monoclinic indium monoselenide in C2/m, #12, +0.75% biaxial strain in the (010) plane
functional: PBE+D3(BJ)
remark: without LO-TO splitting
highest zone-center phonon frequency: 208 cm⁻¹
measured: unstrained InSe (γ (3R), R3m): highest zone-centre phonon = 225 cm⁻¹ (single crystal, A1 nonpolar mode, Raman scattering)

Sr3Zr2SnO9 in P4/mmm, #123, on the lattice of Sr3Ti2SnO9
functional: r²SCAN
hole mass (harmonic mean over directions): 1.224 m_e

ordered SrZr0.5Ti0.5O3 in I4/m, #87, +1.8% shear strain between [100] and [001]
functional: GGA-PBEsol
remark: doubtful
hole mass (harmonic mean over directions): 2.029 m_e

VNbO4 in Pmma, #51
functional: r²SCAN
density of states within about 0.4 eV of the Fermi level: 0.328 states/eV per atom
spin polarisation near the Fermi level: 60.84 %
largest spin moment on one atom: 1.152 μB

Fe3Pt2Mn in P4/mmm
functional: GGA-PBEsol
volume: 13.0 Å³ per atom

anti-CdI2-type dititanium oxide
functional: LDA
volume: 11.6 Å³ per atom

TiSiC2 in Cm, -1.2% biaxial strain in the (001) plane
functional: GGA-PBE
remark: doubtful
mean electron effective mass: 1.64 electron masses

Pt2Cu3Al3 in P-6m2, #187
functional: GGA-PBE
volume: 15.1 Å³ per atom